W3Ta in Cmcm, orthorhombic was studied in r2SCAN, where its mean Bader charge (Ta) equals 0.78 e and its mean Bader charge (W) equals -0.26 e.

Within r2SCAN, iridium monoboride in P4/nmm, tetragonal is found to have a mean Bader charge (Ir) of -0.42 e and a mean Bader charge (B) of 0.42 e.

LaNb6Sn6 in Immm was studied in r2SCAN, where its mean Bader charge (La) equals 1.37 e, its mean Bader charge (Nb) equals 0.47 e and its mean Bader charge (Sn) equals -0.70 e.

Cu2TlSe2 in I4/mmm, tetragonal was studied in r2SCAN, where its mean Bader charge (Tl) equals 0.59 e, its mean Bader charge (Cu) equals 0.42 e and its mean Bader charge (Se) equals -0.72 e.

Within r²SCAN+rVV10, C4H4F3LiO6S in P21/c is found to have a mean Bader charge (Li) of 0.91 e, a mean Bader charge (H) of 0.09 e, a mean Bader charge (C) of 1.26 e, a mean Bader charge (O) of -1.30 e, a mean Bader charge (S) of 3.49 e and a mean Bader charge (F) of -0.67 e.

Within r²SCAN+rVV10, TlH2I3 in C2/c, monoclinic is found to have a mean Bader charge (Tl) of 0.66 e, a mean Bader charge (H) of 0.06 e and a mean Bader charge (I) of -0.26 e.

Cu15Mn2Y2 in R-3m, rhombohedral was studied in r2SCAN, where its mean Bader charge (Y) equals 1.75 e, its mean Bader charge (Mn) equals 0.51 e and its mean Bader charge (Cu) equals -0.30 e.

SnRuSc2 in P4/mmm, tetragonal was studied in r2SCAN, where its mean Bader charge (Sc) equals 1.45 e, its mean Bader charge (Ru) equals -1.88 e and its mean Bader charge (Sn) equals -1.02 e.